| Compound | Symmetry | Functional | Result |
|---|---|---|---|
| Ba4MgO30Ta10 | Imm2 | r2SCAN shifted to the HSE06 gap | direct absorption onset at α = 1 μm⁻¹ 4.65 eV; calculated absorption threshold measured from the band-gap energy 0.57 eV; direct absorption onset at α = 10 μm⁻¹ 4.95 eV; coefficient of direct absorption for 589 nm light 0.00 per μm; photovoltaic efficiency limit of a 0.5 μm film from direct optical transitions 0.0 % |
| Hf4N5Sc | R-3m | DFT-r2SCAN | plasma frequency ωp 7.31 eV; √⟨v_F²⟩ 9.22 ×10⁵ m/s; ρλ 8.99 ×10⁻¹⁶ Ω m²; minimum plasma energy ħω_p 6.52 eV; max. plasma freq. 7.67 eV; figure of merit ρλ along the optimal transport axis 8.15 ×10⁻¹⁶ Ω m² |
| RbNaNi2Cl8 | R-3 | r2SCAN+U+rVV10 | main component Vzz of the EFG tensor at Rb -1.13 ×10²¹ V/m²; asymmetry parameter of the electric field gradient at Rb 0.01; Rb quadrupolar coupling constant CQ (absolute value) 3.65 MHz; highest ν_NQR(Rb) 1.82 MHz; main component Vzz of the EFG tensor at Na -0.084 ×10²¹ V/m²; asymmetry parameter of the electric field gradient at Na 0.03 |
| La3O6Sn | R-3 | DFT-r2SCAN | electron effective mass in the ab plane 13 m₀; me* along c 1.9 m₀ |
| K2NiSe4V | Fddd | r2SCAN+rVV10 | maximum local spin magnetic moment μ_spin within a sphere 0.77 μ_B |
| W3Cr3B4 | Amm2 | DFT-r2SCAN | DOS(EF) (with SOC) 0.43 per eV per atom; cohesive energy including spin-orbit coupling 6.14 eV per atom |
| Nb2Ni2Ru | P4/mbm | DFT-r2SCAN | Ni quadrupolar coupling constant CQ (absolute value) 30.1 MHz; highest ν_NQR(Ni) 15.9 MHz; main component Vzz of the EFG tensor at Ru 4.96 ×10²¹ V/m²; asymmetry parameter of the electric field gradient at Ru 0.00; Ru quadrupolar coupling constant CQ (absolute value) 55.2 MHz; highest ν_NQR(Ru) 16.6 MHz |
| Sr2Y3Sn4 | P21/c | DFT-r2SCAN | shear modulus G 34.9 GPa; Young's modulus 85.6 GPa; Poisson ratio 0.23; density 5.47 g/cc; bulk modulus (K) 52.0 GPa; universal elastic anisotropy index 0.18 |
| AsRuV | F-43m | DFT-r2SCAN | 4p orbital population per As atom (occupied states) 3.7; normalized first moment of the occupied As 4p projected density of states about the VBM -4.04 eV |
| AlC2GaHf4 | P-6m2 | DFT-r2SCAN | nearest-neighbour bond length d(Hf–C) 2.26 Å; nearest-neighbour bond length d(Hf–Ga) 2.93 Å; nearest-neighbour bond length d(Hf–Al) 3.00 Å |
| AgCl5NaPu | C2/c | r2SCAN+U | unsigned on-site spin magnetic moment (Pu, w/ SOC) 4.56 μ_B; net spin magnetisation including spin-orbit coupling 4.86 μB per formula unit |
| Cu2MgNi | P4/mmm | DFT-r2SCAN | CIELAB lightness L* 83; colour parameter a* -3; yellowness (b*) 1; colour coordinate C* (CIELAB) 3 |